Calculated properties

We ran RPBE//r2SCAN+rVV10 on the reaction AlCl* + F* + HCl(g) → AlCl2* + HF(g) at a top Al atom (originally bonded to 3 F and 3 O) on α-Al2O3(0001) slab with a fluorinated surface holding 10.2 F per nm² (1.37 nm² cell of a rebuilt version of the surface) (remark: not checked against measurements; a state may be metastable; the starting site has a lower form; the surface has many rebuilt forms, and lower ones may exist) and found that its reaction energy of the ligand uptake step is 0.47 eV. When the reaction Al* + CO(g) → Al(CO)* at the added Al atom (originally bonded to 5 F) on α-AlF3(01-12) with one added AlF3 unit (1.92 nm² cell) is calculated with HSE06-D3(BJ)//r2SCAN+rVV10 (remark: not checked against measurements; a state may be metastable), the reaction energy of the ligand uptake step is 0.07 eV. We ran HSE06-D3(BJ)//r2SCAN+rVV10 on the reaction Hf(C2H5)3* + F* + Zn(C2H5)2(g) → Hf(C2H5)4* + ZnF(C2H5)(g) at a top Hf atom (originally bonded to 5 F and 1 O) on amorphous HfO2 with 6.7 F/nm² (1.19 nm² surface cell) (remark: not checked against measurements; a state may be metastable; one patch of a glass that a learned potential made; the surface is metastable, as it has a lower form) and found that its reaction energy of the ligand uptake step is 1.98 eV. We ran ωB97M-V//r2SCAN+rVV10 on the reaction Hf(PMe3)* + PMe3(g) → Hf(PMe3)2* at a top Hf atom (originally bonded to 6 F) on HfF4(100) facet (1.52 nm² surface cell) (remark: not checked against measurements; a state may be metastable) and found that its reaction energy of the ligand uptake step is -0.55 eV. When the reaction Hf* + F* + Zn(C2H5)2(g) → Hf(C2H5)* + ZnF(C2H5)(g) at the added Hf atom (originally bonded to 6 F) on HfF4(100) slab with one more HfF4 unit (1.52 nm² surface cell) is calculated with r2SCAN+rVV10 (remark: not checked against measurements), the reaction energy of the ligand uptake step is 1.07 eV.